Simulation summary

At the hybrid DFT (HSE06) level, CaZrNb2O8 (space group No. 119) (+3% shear deformation between [110] and [001]) shows an optical absorption threshold at 10 per micron of 5.878 eV, a reflectance R at λ = 589 nm of 11.00 %, a refractive index n (λ = 589 nm) of 1.992, a k at 589 nm of 0.000, a refractive index n (λ = 193 nm) of 2.771 and a k at 193 nm of 0.489.

At the MS1 level, PbN3Br (space group P21/m) (on the lattice of PbN3Cl) shows an optical absorption threshold at 10 per micron of 3.190 eV, a reflectance R at λ = 589 nm of 21.00 %, a refractive index n (λ = 589 nm) of 2.692, a k at 589 nm of 0.000, a refractive index n (λ = 193 nm) of 1.581 and a k at 193 nm of 1.774.